| Formula | System | Method | Shortest Zn-Cu distance [Å] | Bader charge of the Zn solute [e] | Expansion normal to the boundary, relative to the clean one [Å] |
|---|---|---|---|---|---|
| Zn solute at the Σ13(510)[001] symmetric tilt grain boundary of fcc Cu | substitutional at Cu site, 1.02 solute atoms/nm² | r2SCAN meta-GGA | 2.58 | 0.33 | 0.02 |